{"compound": "stillwellite-type SrBPO5", "space_group": "#154", "method": "LDA", "theoretical Eg [eV]": 5.43}
{"compound": "C18H10Cl2N2O4", "space_group": "P21/c", "system": "at 1.5 GPa", "method": "r2SCAN+D3(BJ)", "lattice constant a [Å]": 12.08, "b-axis length [Å]": 3.476, "unit cell dimension c [Å]": 17.50, "crystallographic density Dx [g/cm3]": 1.946, "⟨dNN⟩ [Å]": 1.199, "shortest center-to-vertex distance in the N coordination polyhedron [Å]": 1.082}
{"compound": "Nb2Cr4Mo3 intermetallic", "space_group": "#164", "method": "SevenNet-0 (machine-learned potential)", "elastic stiffness c44 [GPa]": 37.88, "VRH Poisson's ratio": 0.462, "aggregate compressional wave velocity VP [km s⁻¹]": 5.431, "polycrystalline transverse sound velocity [km s⁻¹]": 1.451, "Debye temperature (elastic) [K]": 202.3}
{"compound": "cobalt aluminum germanide (Co4Al3Ge)", "space_group": "#47", "system": "under uniaxial strain of -1% in the [001] direction", "method": "PET-OMat-S (machine-learned potential)", "volume per atom [Å^3/atom]": 11.7}
{"compound": "Au2CdSiS3Se", "space_group": "#8", "method": "r²SCAN", "formation enthalpy [eV/atom]": -0.39}
{"compound": "RbAuTeSe2", "space_group": "#15", "method": "PBEsol+D3", "remark": "doubtful: the gap is so narrow that the bands may be inverted", "effective mass of electrons [m_0]": 0.19}
{"compound": "copper lead fluoride (CuPbF6)", "space_group": "#163", "method": "PBEsol", "volume per atom [Å^3/atom]": 13.8}
{"compound": "Na2HgSnS2Te2", "space_group": "#42", "method": "HSE06", "maximum first-shell bond length around sodium [Å]": 2.733}
{"compound": "indium tin chloride (In2SnCl4)", "space_group": "#12", "method": "PET-OMat-S (machine-learned potential)", "formation enthalpy [eV/atom]": -1.06}
{"compound": "barium nickel oxide (Ba3Ni2O5)", "space_group": "#65", "method": "rigid-ion Morse (force field)", "remark": "doubtful: it relaxed to a cell whose proportions differ from the given one's by over 8%; without LO-TO splitting", "top zone-centre optical mode [cm^-1]": 536}
{"compound": "copper molybdenum fluoride (CuMoF6)", "space_group": "#148", "method": "PBEsol", "volume per atom [Å^3/atom]": 13.1}
{"compound": "CuNiO2", "space_group": "R-3m", "system": "on the lattice of CuFeO2", "method": "PBEsol", "density of states N(E) averaged over approximately EF ± 0.2 eV [states/eV per atom]": 0.602, "⟨vF⟩ [10⁵ m/s]": 2.236, "spin polarisation of the electronic states near the Fermi level [%]": 73.76, "maximum atom-resolved spin moment [Bohr magnetons]": 0.687}